DFT results

At the rev-vdW-DF2 level, the S2Sc3Se2(110) surface in C2/m (7.0 Å slab) shows a vacuum work function of 4.2 eV. According to HSEsol, the Ge6Mo2W(010) surface in Immm (12.3 Å slab) has a vacuum work function of 4.5 eV. At the vdW-DF2 level, the ordered LaGa0.8Al0.2(101) surface in P4/mmm (10.9 Å slab) shows a vacuum work function of 3.5 eV. According to DFT (PBEsol), the Au2GaSn2(010) surface in Cmc2_1 (13.0 Å slab) has a vacuum work function of 4.2 eV. At the DFT (PBEsol) level, the CaO4Pu(11-20) surface in R-3m (5.8 Å slab) (remark: doubtful) shows a vacuum work function of 4.2 eV. At the optB88-vdW level, the Ga4NiTi5(110) surface in P4/mmm (7.8 Å slab) shows a vacuum work function of 3.8 eV. According to DFT (r2SCAN), the Ge2Ru3Ta(101) surface in P4/mmm (11.4 Å slab) has a vacuum work function of 4.6 eV. At the DFT (PBEsol) level, the Ba5Sr4(100) surface in I4/mmm (21.5 Å slab) shows a vacuum work function of 2.4 eV. According to DFT (PBEsol), the NbTa2(100) surface in I4/mmm (9.8 Å slab) has a vacuum work function of 3.8 eV. According to DFT (LDA), the V2W(10-10) surface in P-3m1 (11.0 Å slab) has a vacuum work function of 4.2 eV. According to r2SCAN+SOC, the (100) surface of TaNbC2 in P4/nmm (9.4 Å film) has a vacuum work function of 3.9 eV. At the DFT (PBEsol) level, the (001) surface of LiPrO2 in P21/c (5.5 Å film) shows a vacuum work function of 2.7 eV. According to hybrid DFT (HSE06), the Ni3Sr2(10-10) surface in P-3m1 (14.0 Å slab) has a vacuum work function of 2.8 eV. At the DFT (PBEsol) level, the AuBaInZn(11-20) surface in R3m (9.1 Å slab) shows a vacuum work function of 3.3 eV. At the DFT (PBEsol) level, the PScTi(001) surface in P4/nmm (14.1 Å slab) shows a vacuum work function of 2.6 eV. At the optB88-vdW level, a (100)-cut slab of BaSb2Zn2 (ca. 13 Å thick, in the ordered crystal's own setting) shows a vacuum work function of 3.9 eV. At the hybrid DFT (HSE06) level, the CaIn2Ir4Sn4(001) surface in I-42m (4.8 Å slab) shows a vacuum work function of 4.6 eV. According to DFT (PBEsol), the Cr2V(001) surface in I4/mmm (4.3 Å slab) (remark: doubtful) has a vacuum work function of 3.8 eV. At the DFT (r2SCAN) level, the AgZn4(101) surface in I4/mmm (8.2 Å slab) shows a vacuum work function of 4.4 eV. At the DFT (LDA) level, a (110)-cut slab of FeIr4Zn (thickness ≈ 8 Å, Os substituted for the outermost Fe) shows a vacuum work function of 5.4 eV. According to DFT (PBEsol), the Hf4N4Ti(001) surface in I4/m (6.8 Å slab) has a vacuum work function of 2.9 eV. According to HSE12, the CuGaIrZn(100) surface in I-4m2 (5.7 Å slab) has a vacuum work function of 4.4 eV. According to r2SCAN+rVV10, the CoFe2Ni2(10-11) surface in R-3m (4.3 Å slab) has a vacuum work function of 4.7 eV. According to r2SCAN+D3(BJ), a 2D form of AsSe3Sn in R3m (N = 2 layers) has a vacuum work function of 5.1 eV. According to hybrid DFT (HSE06), the InSn2(001) surface in I4/mmm (14.7 Å slab) (remark: doubtful) has a vacuum work function of 4.1 eV. According to hybrid DFT (HSE06), the AgBaMg2Si(100) surface in I4mm (4.5 Å slab) has a vacuum work function of 2.3 eV. At the SG4 level, the Mo4Ta2W3(11-20) surface in P-3m1 (4.5 Å slab) shows a vacuum work function of 4.4 eV. According to hybrid DFT (HSE06), the As2Cr3Fe3Ge(10-10) surface in P-62m (15.3 Å slab) (remark: doubtful) has a vacuum work function of 4.2 eV. According to DFT (PBEsol), the AlPd2Sr2(100) surface in Fdd2 (10.2 Å slab) has a vacuum work function of 3.0 eV. According to hybrid DFT (HSE06), the In2Rh(111) surface in Fm-3m (3.6 Å slab) has a vacuum work function of 4.1 eV. At the rMS-RPBEl level, a (0001) film of Mg4PdAu2 (about 15 Å thick (on the ordered crystal's own axes), with Al for the outermost Mg) shows a vacuum work function of 4.3 eV. At the hybrid DFT (HSE06) level, the Co3Ti2Y(110) surface in P4/mmm (6.3 Å slab) shows a vacuum work function of 3.8 eV.